We ran r2SCAN-D4//ωB97X-D3(BJ) on the product complex of the gas-phase abstraction Mo((CH3)3CN)2Cl2 + SiH3 → Mo((CH3)3CN)2Cl + SiH3Cl (in the doublet electronic state) (remark: not checked against measurements) and found that its ΔH_298 with respect to the isolated reactants is -50.9 kJ/mol.
We ran HSE06 on interstitial O near the a-HfO2/a-In3GaZn2O8 interface (on the a-In3GaZn2O8 side, 5.4 Å from interface 2, bonds: 2 O at charge +2, 2 In and 1 Zn at charge -2) (remark: one site in one model) and found that its spin-only total magnetic moment of the supercell, charge state 0 is 0.00 μB, its shortest bond length of the O atom, to O, charge state 0 is 1.488 Å and its q_IAO(O), charge state 0 is -0.47 e.
When the sulfur–copper complex (S_O–Cu_Zn) in ZnO (zinc oxide) (charge +2, spin 1/2, about C1 symmetry, nucleus: Cu with 2 O at 1.82 Å, 1 S at 2.18 Å and 2 Zn at 2.59 to 2.72 Å, part of the defect and with the most spin) is calculated with r2SCAN on HSE06 geometries (remark: not checked against measurements), the copper-63 quadrupolar coupling constant is -33.3 MHz.
We ran LAK on r2SCAN geometries on an O atom (bonded to 1 In, 2 Ga and 1 Zn; to 2 In and 1 Zn without the defect; 2.91 Å from the defect) at interstitial H (charge -1; as a hydroxyl; nearest metals Ga at 2.4 Å, Zn at 2.5 Å, In at 2.6 Å, Zn at 2.8 Å and Zn at 2.8 Å) in amorphous In-Ga-Zn-O (In:Ga:Zn = 1:3:2) (remark: such values missed their lab check; a learned potential made the glass; metals trap two of the electrons, and in HSE06 such forms are almost never as stable as charge +1) and found that its nuclear quadrupole coupling constant C_Q of ¹⁷O is 3.30 MHz.
We ran PBEsol on antipolar orthorhombic (Pbca) Hf0.5Zr0.5O2 (clamped to the polar phase's (011) plane at -1% biaxial strain, in its own lowest orientation, one quasi-random Hf16Zr16O64 cell) (remark: not checked against measurements) and found that its shortest axis of the pseudocubic unit cell is 5.010 Å, its middle pseudocubic lattice parameter is 5.055 Å and its maximum pseudocubic lattice parameter is 5.190 Å.
We ran r2SCAN+rVV10 on the etch step (*Si)2(*SiH)Si(NH2) + HF(g) + H2O(g) → (*Si)2SiF(NH2) + *SiH2 + H2O(g) (HF breaking the Si-Si dimer bond, with H2O as the proton's relay) on Si(100)-(2×1), with one NH2 and one H on each dimer, and every NH2 on the same side of the row (1.18 nm² cell) (remark: not checked against measurements) and found that its total binding energy of the two coadsorbed reactants relative to the free molecules and surface (negative if bound) is -1.44 eV.
When Ge interstitial in a-SiBCN with 8% H (most stable site in each amorphous cell, cell-averaged) is calculated with PBEsol on r2SCAN geometries (remark: not checked against measurements; the glass is a bond-switching model; the guest binds to a flaw of the glass in some cells; this method may prefer other sites; charge or spin leaves the guest in some cells; a charge between them is left out, as it didn't stay on the guest; inside a band), the transition level (4+/2+) above E_v is -0.79 eV.
We ran HSE06 ΔSCF on a Si atom (bonded to 3 Si at 2.35 to 2.49 Å; 2.1 Å from the defect's centre; 7.5 Å into the Si0.75Ge0.25 from the other interface) at a Si vacancy (charge 0; 7.6 Å into the Si0.75Ge0.25 from the interface) in a stack of pseudomorphic Si0.75Ge0.25 layer on the Si(001) substrate (remark: atoms' shifts narrowly missed their lab check; one small model of the interface; the frozen core made Si's shifts 12% too large in test molecules) and found that its change in the same atom's Si 2p binding energy on introducing the defect is -0.01 eV.